DFT results

Q: What does hybrid DFT (HSE06) give for AgTl2AsSe4 (#1)?
A: The theoretical maximum gap around the Fermi energy is 1.528 eV and the theoretical energy separation between the highest filled and lowest empty states is 1.528 eV.

Q: What does DFT (r2SCAN) give for a neutral Zn vacancy defect (v(Zn)) (site 2 of 5) in MgZn5Se2Te4 (#156) (supercell of 36 atoms)?
A: The average nearest-neighbor outward relaxation at the defect site is -0.179 Å and the maximum host-atom displacement is 0.249 Å.

Q: What does DFT (r2SCAN) give for NiAs-type SnCu?
A: The cell parameter a is 4.136 Å and the unit cell dimension c is 5.029 Å.
Experiment gives SnCu (P63/mmc) a = 4.198, c = 5.096 Å (NiAs type).

Q: What does MACE-MPA-0 (machine-learned potential) give for Ga2BP2Sb (#22) (remark: doubtful: it relaxed to a cell whose proportions differ from the given one's by over 8%)?
A: The V/N is 19.3 Å³/atom.

Q: What does DFT (PBEsol) give for the (1 0 0) face of Pd2AuIn2 (#127) (film thickness 11.1 Å)?
A: The work function φ is 4.31 eV.

Q: What does DFT (PBEsol) give for the (10-10) face of CaPd4Ga2Al (#166) (film thickness 6.2 Å)?
A: The surface formation energy is 1.39 J/m2.

Task: estimate the HISS result for Nb4W2RuCu (R-3m).
Answer: DOS within ~0.4 eV of EF 0.380 states/eV per atom

Task: estimate the PET-OMat-S (machine-learned potential) result for Ta substituting for Ti in Ti8Co2PdSb4 (C2) (1 in 16).
Answer: substitutional energy 0.66 eV

Task: estimate the MS-B86bl result for Hf2Ru6C (#225).
Answer: ΔHf -0.36 eV/atom

Q: What does hybrid DFT (HSE06) give for BaGa4Al3 (#123)?
A: The DOS within ~0.4 eV of EF is 0.243 states/eV per atom.

Task: estimate the hybrid DFT (HSE06) result for the (11-20) surface of Li2TiN2 (P-3m1) (7.6 Å film).
Answer: surface formation energy 1.84 J/m2

Q: What does r²SCAN+SOC give for Hf substituting for Y (Hf(Y)) (site 4 of 4) in Y4Sc3InN8 (#44) (sublattice concentration 1/8) (remark: doubtful)?
A: The substitutional energy is -0.44 eV.